Computed values

compound	symmetry	system	theory	remark	result
Al	Fm-3m	(3 -1 1)-oriented surface, unreconstructed (100) vicinal	DFT-PBEsol	not checked against measurements	E_surf 1.15 J/m^2
polar Pca2_1 Hf0.5Zr0.5O2(001) slab between the N faces of two VN(111) electrodes shorted together	-	8 cation planes thick, ordered alloy, rock-salt VN strained to fit the film, abrupt single-domain model, polarization counted from cubic fluorite, at the interface that the polarization points away from	r2SCAN+rVV10	not checked against measurements; an electrode reconstructed	number of contacts per unit area between film O and electrode V atoms 7.6 per nm²; length of the shortest contact between oxygen in the film and vanadium in the electrode 1.77 Å; interatomic distance averaged over O(film)···V(electrode) contacts 2.01 Å; number of contacts per unit area between film Zr and electrode N atoms 1.3 per nm²; length of the shortest contact between zirconium in the film and nitrogen in the electrode 2.51 Å; interatomic distance averaged over Zr(film)···N(electrode) contacts 2.51 Å
monoclinic ZrO2	-	complex of a vacant oxygen site and a vacant oxygen site (Va_O–Va_O), charge -1, spin 1/2, on the O site with 4 Zr at a mean 2.21 Å and the O site with 4 Zr at a mean 2.21 Å, about Ci symmetry, nucleus: Zr with 5 O at 2.06 to 2.26 Å, with the most spin, mean of 2 alike	r2SCAN on HSE06 geometries	hardly checked against measurements for such a metal; much of the isotropic part may be the PAW potential's error; the isotropic part is numerically unsure by about 3 MHz; the orbital term is left out, and may be large; the isotropic part lacks core polarization; in a test radical the isotropic part was over 25% off the all-electron value	isotropic ⁹¹Zr HFCC -8.22 MHz
Cu	Fm-3m	exchange of a solute Si atom with a neighboring Cu vacancy, jump distance 2.53 Å, fractional displacement (0, 0.5, 0.5)	DFT-PBEsol	not checked against measurements	energy barrier E_b 0.70 eV
uncharged aqueous species [Hf(H3SiO4)2(OH)2(H2O)2]	-	octahedral, singlet, ligand bound by 2 O, protonated at O ×6; ligand, in any protonation state: silicate	ωB97M-V/SMD//B3LYP-D4 with no outer waters	-	q_IAO(Hf) 1.72 e; average net charge per H3SiO4 ligand from IAO population analysis -0.59 e; mean q_IAO per H₂O ligand 0.20 e; mean partial charge per coordinated hydroxide in the intrinsic atomic orbital basis -0.46 e; charge of the most positive hydrogen atom in the intrinsic atomic orbital basis 0.443 e
aqueous cleavage of the Si-O bond of Si(OPO(OH)2)(OSiH3)2-OSiH3 (a cluster model of SiO2) by water	-	neat H₂O, associative path, 3 added explicit H₂O	LC-ωPBE-D3(BJ)/SMD//B3LYP-D4	this method missed its lab check	G_rel of the reactant complex (RC) at 25 °C, with the infinitely separated reactants set to zero -20.7 kJ/mol; free energy of the Si–O bond-forming transition state TS1 relative to the isolated reactants at 25 °C 24.5 kJ/mol; relative Gibbs energy of intermediate 1 (adduct, 25 °C, separated reactants = 0) 22.0 kJ/mol; Gibbs free energy change from the isolated reactants to the second transition state (hydrogen transfer) at 25 °C 23.8 kJ/mol; Gibbs free energy change from the separated reactants to the second intermediate, an adduct, at 25 °C 21.4 kJ/mol; Gibbs free energy of the third intermediate (adduct) relative to the separated reactants at 25 °C 34.6 kJ/mol
amorphous Si3N4 with surface densities of 4.3 NH2 and 4.3 NH per nm²	-	reaction N-H* + HfCl4 → N-HfCl3* + HCl at a full inhibitor layer of methanesulfonic acid (bound by MeSO3H + NH2* → CH3SO3* + NH3; 3.4 per nm²), less one molecule per cell,, at a gas pressure of 10 Pa, in a 1.16 nm² simulation cell	transition-state theory on HSE06-D3(BJ)//r2SCAN+rVV10	not checked against measurements; an unconfirmed saddle; its edge-sharing tetrahedra may be unusually reactive; one patch of a glass that a learned potential made; the slab has a lower form; with estimated vibrations	log10 of the net rate per site in s⁻¹ at 150 °C, for this reaction in the absence of competing ones -1.6; log10 of the net rate per site in s⁻¹ at 250 °C, for this reaction in the absence of competing ones 0.4; log10 of the net rate per site in s⁻¹ at 350 °C, for this reaction in the absence of competing ones 0.3
gas-phase reaction TiCp2Me2 + HF → TiCpMe2F + CpH	-	-	CCSD(T)//PBE0-D3(BJ)	not checked against measurements; the barrier from the reactants' complex may be much higher	enthalpy of activation at 298 K (one step, relative to separated reactants) 85.8 kJ/mol
TiC	Fm-3m	H trapped at a vacancy of Ti	PBEsol on rescaled r2SCAN geometries	not checked against measurements; the lone vacancy reconstructs, with host C displaced off the lattice sites	common logarithm of the vacancy content per matrix atom that puts half of the H in H–vacancy complexes at 100 °C -24.5; common logarithm of the vacancy content per matrix atom that puts half of the H in H–vacancy complexes at 400 °C -13.6; common logarithm of the vacancy content per matrix atom that puts half of the H in H–vacancy complexes at 800 °C -8.6
amorphous InGaZnO4 (cooled at 3 K/ps)	-	O atom (bonded to 1 In, 1 Ga and 2 Zn; 2.64 Å from the defect) at an O vacancy holding one H (charge -1; as H on metal; the missing O was bonded to 2 Ga and 2 Zn; nearest metals Zn at 1.3 Å, Zn at 1.6 Å, Ga at 2.3 Å, In at 2.8 Å and Ga at 3.2 Å)	HSE06 on r2SCAN geometries	such values missed their lab check; a learned potential made the glass; it may ionize in a larger cell; metals trap two of the electrons, and in HSE06 such forms are almost never as stable as charge +1	nuclear quadrupole coupling constant C_Q of ¹⁷O -3.11 MHz
amorphous In-Ga-Zn oxide (In:Ga:Zn = 5:1:6)	-	In atom (bonded to 5 O; 3.61 Å from the defect) at an O vacancy holding two H (charge 0; as two H on metals; the missing O was bonded to 1 In and 3 Zn; nearest metals Zn at 1.9 Å, Zn at 1.9 Å, In at 2.1 Å, Zn at 2.2 Å and In at 3.6 Å)	DFT-r2SCAN	such values missed their lab check, which had only other elements; a learned potential made the glass	C_Q (e²qQ/h) of ¹¹⁵In -198 MHz; quadrupolar asymmetry parameter η_Q 0.48
bare Mo(110) slab	-	surface Mo atom (bonded to 10 Mo, and to C and O of the adsorbate; level with the adsorbate-free surface's top heavy atom; one of 2 alike) beside intact adsorbed CoCp(CO)2, adsorbate coverage of 0.89 per nm²	r2SCAN+rVV10	-	shortest Mo–Mo bond 2.66 Å; longest Mo–Mo bond length 3.18 Å; Mo–C bond length to the adsorbate 2.18 Å; Mo–O bond length to the adsorbate 2.18 Å
Ge-I	-	complex of oxygen at an interstitial site and nitrogen at a substitutional site (O_i–N_Ge), ground-state structure at each charge state q	DD-r2SCAN	-	lowest of the three principal elastic dipole components, charge -1, Fermi level pinned to the VBM (positive = lattice dilation) -13.3 eV; middle eigenvalue of the elastic dipole tensor, charge state -1, E_F at the valence band maximum (positive for lattice expansion) -4.4 eV; largest principal value of the elastic dipole tensor in charge state -1 with the Fermi level at the VBM (positive for lattice expansion) 9.3 eV
clean Si(001)-2×1	-	reaction AsH3(g) → AsH2* + H* (dissociative adsorption) at neighbouring atoms of two dimers in one row (bare Si and bare Si), 2.36 nm² cell	transition-state theory on r2SCAN+rVV10	this method missed its lab check on barriers; a state with two lone dangling bonds may have a lower, spin-polarized form	log10 k_ads→TS (k in s⁻¹) at 400 °C 11.0; log10 k_ads→TS (k in s⁻¹) at 600 °C 11.4; log10 k_ads→TS (k in s⁻¹) at 800 °C 11.6; log10 k_ads→TS (k in s⁻¹) at 1000 °C 11.7
polar orthorhombic (Pca21) Hf0.5Zr0.5O2 with Sc on 6.25% of the cation sites and compensating vacancies on 1.56% of the O sites	-	zero stress, one Hf15Zr15Sc2O63 SQS supercell, coherent switching, oxygen moving across the cation planes, Pbcm pathway	DFT (LDA)	the same calculation in r2SCAN+rVV10 missed its lab check; real films switch at far lower fields	forward-switching intrinsic E_c, from the steepest gradient of the energy–polarization path 17.7 MV/cm; intrinsic coercive field from the maximum slope of the switching path, backward 17.2 MV/cm
zinc blende Al0.67Sc0.33N with In on 12.5% of the cation sites	-	stress-free, one quasi-random Al26Sc16In6N48 cell	DFT-PBEsol	not checked against measurements	energy difference from the wurtzite phase, E − E_wurtzite 87.3 meV per formula unit
reaction Ti(N(CH3)2)4* → Ti(N(CH3)2)3* + N(CH3)2* on Si-terminated C54-TiSi2(111) precovered with 8.8 Si per nm²	-	A = 1.82 nm²	r2SCAN+rVV10//rev-vdW-DF2	the same calculation in rev-vdW-DF2 missed its lab check on clean surfaces' barriers; the barrier may be far too high, as the path may not begin at the reactant's lowest pose; the search may have missed a lower arrangement of the layer; the clean surface was searched harder than the layer; DFT didn't follow the whole path; it binds differently on the clean surface; the clean surface's cell may differ in width	transition-state destabilisation relative to the clean surface, both energies referenced to the gas (positive = less stable) 0.84 eV
hexagonal GeO2	-	boron at the germanium position (B_Ge), charge +1, spin 1, about C1 symmetry, nucleus: O with 1 B at 1.44 Å and 1 Ge at 1.81 Å, 2.41 Å from the atom with the most spin	r2SCAN on HSE06 geometries	a lower, rearranged state exists; the sign means little, as η is near 1	eQV_zz/h at the ¹⁷O nucleus 4.49 MHz
amorphous indium gallium zinc oxide with an atomic ratio of In:Ga:Zn = 2:1:2	-	O atom (neighbours Ga at 1.87 Å (which has 3 O), Zn at 2.01 Å (4 O), In at 2.22 Å (5 O), Ga at 2.23 Å (5 O); 2.87 Å from the defect) at an O vacancy (charge +1; the missing O was bonded to 2 Ga and 1 Zn; nearest metals Ga at 1.7 Å, Zn at 2.0 Å, Ga at 2.3 Å, Zn at 3.0 Å and In at 3.1 Å)	DFT-r2SCAN	a learned potential made the glass; it may ionize in a larger cell; this form is never the stable one in HSE06	s-orbital spin population in the atom's PAW sphere 0.008 electrons; p-projected spin density integrated over the atomic PAW sphere 0.042 electrons
substitutional Ta on the W site with an adjacent H adatom in freestanding single-layer 2H-WSe2	-	-	DFT-HSE06	the same atoms are lower as another defect; a charge is only barely stable; such values missed their lab check	(0/-1) level relative to the valence band maximum 2.00 eV; (0/-1) level's depth below the conduction band minimum 0.07 eV; vacuum-aligned ε(0/-1) -3.47 eV; (-1/-2) level relative to the valence band maximum 2.50 eV; (-1/-2) level's depth below the conduction band minimum -0.42 eV; vacuum-aligned ε(-1/-2) -2.97 eV
Si-N cleavage reaction in the SiN_x wet etch by aqueous H3PO4 (model cluster Si(OH)3-NH2)	-	1 M etchant, 4 more waters treated explicitly, associative channel	ωB97M-V/SMD//B3LYP-D4	this method missed its lab check	G_rel of the reactant complex (RC) at 25 °C, with the infinitely separated reactants set to zero -6.4 kJ/mol; free energy of the Si–O bond-forming transition state TS1 relative to the isolated reactants at 25 °C 3.0 kJ/mol; Gibbs free energy of the intermediate (adduct) relative to the separated reactants at 25 °C -28.3 kJ/mol; Gibbs free energy of TS2 (Si–N bond cleavage) relative to the separated reactants at 25 °C -7.0 kJ/mol; ΔG(separated reactants → product complex) at 25 °C -66.8 kJ/mol
RhAl	Pm-3m	ruthenium at the aluminum position (Ru_Al)	DFT-r2SCAN	it's magnetic in only some functionals	Ω_rel (supercell size: 216 sites) 4.8 Å³; shortest defect–Rh distance 2.63 Å; Bader net charge of the ruthenium atom forming the defect 0.11 e; local magnetic moment of the Ru defect atom, positive when parallel to the cell's total moment 1.98 μB
OH-terminated α-cristobalite SiO2(101), 4.9 single SiOH/nm²	-	reaction In-O-H* + HfCl4 → In-O-HfCl3* + HCl (next cycle's ligand exchange; following O-H* + InMe3 → O-InMe2* + CH4 and then O-InMe2* + H2O → O-InMe(OH)* + CH4 and then O-InMe(OH)* + H2O → O-In(OH)2* + CH4; the grafted In is bonded to one O and one OH of the surface), surface supercell of 1.63 nm²	r2SCAN+rVV10	not checked against measurements	pre-reaction adsorption energy, negative when bound -2.13 eV; reaction energy with both reactants and products at infinite separation -0.49 eV; reaction energy at the most stable site found, from separated reactants to separated products -0.63 eV; reaction energy ΔE, separated reactants → adsorbed products (before desorption) -0.83 eV; energy required to desorb the gaseous product 0.34 eV
Cl⁻ formation from gaseous WH2Cl3 by electron-induced ion-pair dissociation, leaving WH2Cl2⁺	-	-	PBE0-D3(BJ)//ωB97X-D3(BJ)	not checked against measurements; a structure keeps a stray imaginary mode	thermodynamic energy threshold E_thr at 0 K 8.27 eV
Pb2ZrTiO6	R3m	molybdenum at the lead position (Mo_Pb), site 3a, first coordination shell 9 × O, average site–O distance 2.77 Å	r2SCAN with HSE06 band edges	a lower state may be missing	maximum stable charge state 4 e
the gas-phase dissociative ionization e⁻ + MoCl3(NEt2) → MoCl3 + NEt2⁺ (rearranged) + 2 e⁻	-	-	B2GP-PLYP-D3(BJ)//ωB97X-D3(BJ)	not checked against measurements	thermodynamic energy threshold E_thr at 0 K 8.24 eV
CuAl2	I4/mcm	Mo migration by the vacancy mechanism, on Al's site, paired with a vacancy of Al, rich limits set by the pure elements or spontaneous vacancies, ignoring other compounds	DFT-r2SCAN	this method missed its lab check; diffusion in real samples may be far faster	activation energy for diffusion including vacancy formation in the copper-rich limit 2.05 eV; activation energy for diffusion including vacancy formation in the aluminum-rich limit 2.28 eV
amorphous indium gallium zinc oxide with an atomic ratio of In:Ga:Zn = 4:1:1	-	O atom (neighbours Ga at 1.88 Å (which has 4 O), In at 2.10 Å (5 O), In at 2.11 Å (4 O); 2.62 Å from the defect) at an O vacancy (charge 0; the missing O was bonded to 4 In; nearest metals In at 1.7 Å, In at 1.9 Å, In at 2.4 Å, In at 2.7 Å and In at 3.5 Å)	r2SCAN with a full core hole	such values missed their lab check; a learned potential made the glass	O K-edge absorption onset shift relative to the same atom without the defect -0.34 eV; O K-edge NEXAFS centroid shift referenced to the same atom without the defect -0.36 eV
product-side complex along the gas-phase abstraction path from WCl5 + SiH3 to WCl4 + SiH3Cl	-	spin multiplicity 3	PBE0-D3(BJ)//ωB97X-D3(BJ)	not checked against measurements; strong spin-orbit coupling is left out	relative enthalpy at 298 K (vs. separated reactants) -214.2 kJ/mol
Y2BiO2	I4/mmm	at the r2SCAN equilibrium geometry	DFT-PBEsol	-	Fermi velocity averaged over the Fermi surface 11.6 ×10⁵ m/s
gas-phase reaction Co(hfac)2 + H2O → Co(OH)(hfac) + Hhfac	-	hfac: hexafluoroacetylacetonato	ωB97M-V//PBE0-D3(BJ)	not checked against measurements	298 K reaction enthalpy 136.2 kJ/mol; ΔG_rxn at 298 K and 1 bar 116 kJ/mol; ΔG_rxn at 500 K and 1 bar 100 kJ/mol; ΔG_rxn at 700 K and 1 bar 85 kJ/mol
a shorted capacitor of tetragonal (P4mm) PbTiO3 (001) between RuO2-ended SrRuO3(001) electrodes	-	17 cation planes thick, ending in PbO, cubic perovskite SrRuO3 strained to fit the film, abrupt single-domain model	r2SCAN+rVV10	not checked against measurements	through-thickness strain in the middle of the film relative to bulk strained to the same in-plane lattice -2.3 %; mean out-of-plane polar cation–anion displacement δ_z in the bulk crystal 0.41 Å